Computed values

| formula | symmetry | functional | result |
|---|---|---|---|
| orthorhombic YMgInTe₃ | Cmcm, no. 63 | r²SCAN+rVV10 | energy above the convex hull 65 meV atom⁻¹; E_coh per atom 3.77 eV/atom; crystal density 5.24 g/cm³; formation energy per atom including spin-orbit coupling -1.043 eV/atom |
| CsBeH3 | C2/m | r²SCAN+SOC | r²SCAN bandgap including SOC 4.54 eV |
| TlWAsO6 | Ima2 | DFT-r2SCAN | per-atom electron population of the occupied As(4s) states 0.6; centre of gravity of the occupied As 4s states with respect to the top of the valence band -9.84 eV; per-atom electron population of the occupied As(4p) states 1.1; centre of gravity of the occupied As 4p states with respect to the top of the valence band -5.97 eV; per-atom electron population of the occupied O(2p) states 4.9; centre of gravity of the occupied O 2p states with respect to the top of the valence band -2.69 eV |
| monoclinic Sr₅PdP | P2₁/m, no. 11 | r²SCAN+rVV10 | per-atom electron population of the occupied Pd(4d) states 9.7; Pd 4d-band center vs. E_F (occupied states) -2.76 eV; per-atom electron population of the occupied P(3p) states 5.0; P 3p-band center vs. E_F (occupied states) -2.18 eV |